Computed values

Task: estimate the r2SCAN with independent particles and HSE06's gap, where absorption reaches 1 per μm result for Ba4SrH4(CN2)3 (P4/mbm) (gap: HSE06, wavelength: 589, thickness: 500) (remark: 0.64 eV above the gap).
Answer: E(α = 1 μm⁻¹) 3.94 eV

Task: estimate the r2SCAN with independent particles and HSE06's gap, where absorption reaches 1 per μm result for the bismuth ruthenium oxide Bi12RuO20 (R3, No. 146) (gap: HSE06, wavelength: 589, thickness: 500).
Answer: E(α = 1 μm⁻¹) 2.37 eV

Task: estimate the r2SCAN with independent particles and HSE06's gap, where absorption reaches 1 per μm result for the potassium copper tungsten sulfide KCu3WS4 (P21, No. 4) (gap: HSE06, wavelength: 589, thickness: 500) (remark: 0.96 eV above the gap).
Answer: E(α = 1 μm⁻¹) 1.87 eV